| Compound | Space group | Theory | Result | measured |
|---|---|---|---|---|
| CuGaAl2S5 | C2 | r²SCAN | D_calc 3.18 g/cm3; ΔE vs. competing phases 21 meV atom⁻¹; crystal binding energy relative to isolated atoms 4.17 eV atom⁻¹ | - |
| TeSeO4 | Ima2, orthorhombic | r2SCAN+rVV10 | D_calc 4.94 g/cm3; ΔE vs. competing phases -5 meV atom⁻¹; crystal binding energy relative to isolated atoms 3.72 eV atom⁻¹ | TeSeO4 (Cc): density = 4.927 g/cm³ (X-ray diffraction) |
| NaMo2O5 | P-1, triclinic | r²SCAN | D_calc 5.14 g/cm3; ΔE vs. competing phases 136 meV atom⁻¹; crystal binding energy relative to isolated atoms 5.35 eV atom⁻¹; N(EF) 0.19 per eV per atom | - |
| Nd8PoO3(AsO4)7F | P1, triclinic | r²SCAN | D_calc 6.05 g/cm3 | - |